DFT results

| Formula | Symmetry | System | Method | Remark | Result |
|---|---|---|---|---|---|
| Ti4InGa | C2/m | (110) surface, 11.4 Å film | DFT-PBEsol | - | density of electronic states g(E) within roughly 0.2 eV on either side of the Fermi level 1.182 states/eV per atom |
| (110) tetragonal C$_{2}$Ce surface | - | slab thickness = 15.7 Å | DFT (LDA) | doubtful: the average over energy may be far from the value at the Fermi level itself, and can even change the other way | density of electronic states g(E) within roughly 0.2 eV on either side of the Fermi level 2.289 states/eV per atom |
| IrNb$_{3}$Pt$_{2}$ | P4/mmm | - | DFT-PBEsol | - | density of electronic states g(E) within roughly 0.2 eV on either side of the Fermi level 0.656 states/eV per atom |
| Ag3Al5 | Cm | (010) surface, 5.8 Å film | DFT (LDA) | - | density of electronic states g(E) within roughly 0.2 eV on either side of the Fermi level 0.361 states/eV per atom |
| (11$\bar{2}$0) BaGa$_{2}$Pt$_{2}$Sr surface | P$\bar{3}$m1 | slab thickness = 10.9 Å | optB88-vdW | - | density of electronic states g(E) within roughly 0.2 eV on either side of the Fermi level 0.556 states/eV per atom |
| V2Sn | I4/mmm | (100) surface, 6.5 Å film | DFT-HSE06 | doubtful | density of electronic states g(E) within roughly 0.2 eV on either side of the Fermi level 0.499 states/eV per atom |
| (100) Ag$_{7}$Al surface | I4/mmm | slab thickness = 10.1 Å | DFT-PBEsol | doubtful | density of electronic states g(E) within roughly 0.2 eV on either side of the Fermi level 0.346 states/eV per atom |
| MnFe3PtPd | Pmm2 | - | r2SCAN+rVV10 | - | density of electronic states g(E) within roughly 0.2 eV on either side of the Fermi level 0.464 states/eV per atom; electron spin polarization in an energy window around E$_{F}$ -40.01 %; largest single-site spin moment (m$_{max}$) 3.759 Bohr magnetons |
| (10$\bar{1}$0) Ag$_{6}$CaY$_{2}$ surface | P6/mmm | slab thickness = 21.0 Å | DFT-HSE06 | - | density of electronic states g(E) within roughly 0.2 eV on either side of the Fermi level 0.575 states/eV per atom |
| (001) CuGeZr surface | Pnma | slab thickness = 3.7 Å | HISS | - | density of electronic states g(E) within roughly 0.2 eV on either side of the Fermi level 0.419 states/eV per atom |
| Se$_{2}$SnTe$_{2}$Ti | P2/m | free-standing 2D crystal, 2-layer stack | r2SCAN+rVV10 | doubtful: the k-mesh, or the interpolation on it, may be too coarse | density of electronic states g(E) within roughly 0.2 eV on either side of the Fermi level 0.273 states/eV per atom |
| (110) MoN$_{2}$W$_{2}$Zr surface | P4mm | slab thickness = 4.3 Å | r2SCAN+rVV10 | doubtful | density of electronic states g(E) within roughly 0.2 eV on either side of the Fermi level 0.872 states/eV per atom |
| (101) Al$_{4}$Ir$_{5}$Mo surface | P4/mmm | slab thickness = 11.4 Å | r2SCAN+D3(BJ)+SOC | - | density of electronic states g(E) within roughly 0.2 eV on either side of the Fermi level 0.343 states/eV per atom |
| AgGaMgPt | F$\bar{4}$3m | - | HISS | - | density of electronic states g(E) within roughly 0.2 eV on either side of the Fermi level 0.241 states/eV per atom; ⟨v$_{F}$⟩ 13.71 10⁵ m/s |
| LaPd$_{2}$Zr | - | (110)-oriented slab, with a thickness of about 7 Å, orientation given in the ordered crystal's own axes | DFT-r2SCAN | doubtful | density of electronic states g(E) within roughly 0.2 eV on either side of the Fermi level 0.627 states/eV per atom |
| (111) Ca$_{6}$Mg$_{2}$N surface | Fm$\bar{3}$m | slab thickness = 5.9 Å | HSEsol | - | density of electronic states g(E) within roughly 0.2 eV on either side of the Fermi level 0.866 states/eV per atom |